Calculations on a short-circuited Mo(110)/Hf0.5Zr0.5O2(001)/Mo(110) capacitor with a polar Pca2_1 film (8 cation planes thick, ordered alloy, bcc Mo strained to fit the film, abrupt single-domain model, polarization counted from cubic fluorite, with Zr in place of all the outermost cations at its top interface, polarized toward the top interface) with r2SCAN+rVV10 (remark: not checked against measurements) yield a top-interface n-type SBH change from its stoichiometric value of 0.68 eV.
Calculations on a shorted capacitor of polar (Pca21) Hf0.5Zr0.5O2 (001) between W(110) electrodes (8 cation planes thick, ordered alloy, bcc W strained to fit the film, abrupt single-domain model, polarization counted from cubic fluorite, with Al in place of all the outermost cations and 1/2 O removed for each outermost cation at its top interface, polarized away from the top interface) with PBEsol on r2SCAN+rVV10 geometries (remark: not checked against measurements) yield a top-interface n-type SBH change from its stoichiometric value of 0.85 eV.
Calculations on a shorted metal-ferroelectric-metal structure of Pca2_1 Hf0.5Zr0.5O2(001) with Ti-terminated TiN(111) as top and bottom electrodes (8 cation planes thick, ordered alloy, rock-salt TiN strained to fit the film, abrupt single-domain model, polarization counted from cubic fluorite, with 1/2 O removed and 1/2 N added for each outermost cation at its top interface, polarized toward the top interface) with TASK on r2SCAN+rVV10 geometries (remark: not checked against measurements; the film became distorted at an interface; the reference film became distorted at an interface) yield a top-interface n-type SBH change from its stoichiometric value of 0.24 eV.
With r2SCAN+rVV10, we obtain for a shorted capacitor of wurtzite AlN (0001) between Ru(0001) electrodes (8 cation planes thick, hcp Ru strained to fit the film, abrupt single-domain model, with 1/3 H added for each outermost cation at its top interface, polarized toward the top interface) (remark: not checked against measurements; sensitive to the k-mesh in the reference capacitor) a top-interface n-type SBH change from its stoichiometric value of -0.08 eV.
With RPBE on r2SCAN+rVV10 geometries, we obtain for a short-circuited Mo(110)/HfO2(001)/Mo(110) capacitor with a polar Pca2_1 film (8 cation planes thick, bcc Mo strained to fit the film, abrupt single-domain model, polarization counted from cubic fluorite, with 1/2 O removed for each outermost cation at its top interface, polarized toward the top interface) (remark: not checked against measurements) a top-interface n-type SBH change from its stoichiometric value of -1.29 eV.
With PBEsol on r2SCAN+rVV10 geometries, we obtain for a shorted capacitor of polar (Pca21) Hf0.5Zr0.5O2 (111) between Rh(111) electrodes (6 cation planes thick, ordered alloy, fcc Rh strained to fit the film, abrupt single-domain model, polarization counted from cubic fluorite, with 1/2 N added for each outermost cation at its top interface, polarized toward the top interface) (remark: not checked against measurements) a top-interface n-type SBH change from its stoichiometric value of 0.14 eV.
With r2SCAN+rVV10, we obtain for a short-circuited Mo(110)/ZrO2(001)/Mo(110) capacitor with a polar Pca2_1 film (8 cation planes thick, bcc Mo strained to fit the film, abrupt single-domain model, polarization counted from cubic fluorite, with 1/2 F added for each outermost cation at its top interface, polarized away from the top interface) (remark: not checked against measurements) a top-interface n-type SBH change from its stoichiometric value of 0.04 eV.
With r2SCAN+rVV10, we obtain for the Pt(111)/Pca2_1-Hf0.5Zr0.5O2(111)/Pt(111) junction in short circuit (6 cation planes thick, ordered alloy, fcc Pt strained to fit the film, abrupt single-domain model, polarization counted from cubic fluorite, with Si in place of all the outermost cations at its top interface, polarized away from the top interface) (remark: not checked against measurements; an electrode reconstructed; rough, as the potential in the film isn't linear; the film became distorted at an interface; an electrode reconstructed in the reference capacitor) a top-interface n-type SBH change from its stoichiometric value of 1.14 eV.
Calculations on a shorted capacitor of polar (Pca21) Hf0.5Zr0.5O2 (111) between Ir(111) electrodes (6 cation planes thick, ordered alloy, fcc Ir strained to fit the film, abrupt single-domain model, polarization counted from cubic fluorite, with 1/2 O added and 1/2 H added for each outermost cation at its top interface, polarized toward the top interface) with RPBE on r2SCAN+rVV10 geometries (remark: not checked against measurements) yield a top-interface n-type SBH change from its stoichiometric value of 0.58 eV.
Calculations on a shorted capacitor of polar (Pca21) ZrO2 (111) between Ru(0001) electrodes (6 cation planes thick, hcp Ru strained to fit the film, abrupt single-domain model, polarization counted from cubic fluorite, with 1/2 O removed for each outermost cation at its top interface, polarized away from the top interface) with LDA on r2SCAN+rVV10 geometries (remark: not checked against measurements) yield a top-interface n-type SBH change from its stoichiometric value of -0.19 eV.
With LDA on r2SCAN+rVV10 geometries, we obtain for a short-circuited W(110)/ZrO2(001)/W(110) capacitor with a polar Pca2_1 film (8 cation planes thick, bcc W strained to fit the film, abrupt single-domain model, polarization counted from cubic fluorite, with 1/2 O added and 1/2 H added for each outermost cation at its top interface, polarized toward the top interface) (remark: not checked against measurements) a top-interface n-type SBH change from its stoichiometric value of -0.52 eV.
With TASK on r2SCAN+rVV10 geometries, we obtain for a wurtzite Al0.67Sc0.33N(0001) film sandwiched between Ti-terminated TiN(111) electrodes under short-circuit conditions (8 cation planes thick, ordered alloy with zigzag chains of the rarer cation, rock-salt TiN strained to fit the film, single domain, with 1/3 O added for each outermost cation at its top interface, polarized away from the top interface) (remark: not checked against measurements; the electrode is strained by up to 5.6%; an interface reacted; sensitive to spin; carriers spilled into the film in r2SCAN+rVV10, so barriers and fields reflect a pinned band edge, not the interface) a top-interface n-type SBH change from its stoichiometric value of -1.08 eV.